Calculated properties

formula, symmetry, method, result
Co6RhPt, #51, "PBEsol+DMFT at 600 K with a fixed double counting, paramagnetic", "DMFT-calculated electronic gap of the paramagnet 0.0 eV; mass enhancement m*/m from DFT+DMFT 2.10; linear specific-heat coefficient γ (DMFT, per f.u.) 121.2 mJ/(mol K²); largest single-axis instantaneous local moment from dynamical mean-field theory 1.67 Bohr magnetons; largest long-lived local moment along one axis in paramagnetic DMFT 0.90 Bohr magnetons"
Mg2MoO5, #9, DFT (r2SCAN), calculated density 4.19 g/cm3; cohesive energy 5.45 eV atom⁻¹